Simulation summary

## CuLa2O5Y [P21/m]
r2SCAN results
enthalpy of formation: -3.15 eV/atom

## CuAuSe [Pbcm]
r²SCAN+rVV10 results
enthalpy of formation: -0.10 eV/atom

## SCBO (SrCu2(BO3)2) [I-42m]
r²SCAN+U results
enthalpy of formation: -2.19 eV/atom

## Al2S6TaZn [R-3m]
r²SCAN+rVV10 results
enthalpy of formation: -1.09 eV/atom

## CoNiO3 [R3]
r²SCAN+U results
enthalpy of formation: -1.06 eV/atom

## rock-salt cobalt monoxide
r²SCAN+U results
enthalpy of formation: -1.23 eV/atom
experimental value: formation enthalpy -239.3 kJ/mol (cubic, 298 K)

## CoF6Sb [P-1]
r²SCAN+U+rVV10 results
enthalpy of formation: -2.39 eV/atom

## Ge3LuNi [Cmmm]
r2SCAN results
enthalpy of formation: -0.53 eV/atom

## BiNb2O7 [P63/mmc]
r²SCAN+rVV10 results
enthalpy of formation: -2.21 eV/atom

## Zn4PF5 [P2]
r²SCAN+rVV10 results
enthalpy of formation: -1.99 eV/atom

## CuLaN2Sr [I41/amd]
r2SCAN results
enthalpy of formation: -0.96 eV/atom

## MgHg3O4 [C2]
r²SCAN+rVV10 results
enthalpy of formation: -1.06 eV/atom

## C2O5Zr [P-1]
r²SCAN+rVV10 results
enthalpy of formation: -2.11 eV/atom

## Co2Cu3N3Sr2 [P4mm]
r2SCAN results
enthalpy of formation: -0.28 eV/atom

## LuMn2GaGe [I4mm]
r2SCAN results
enthalpy of formation: -0.48 eV/atom

## Fe16Nb15Sb16 [P-42m]
r2SCAN results
enthalpy of formation: -0.20 eV/atom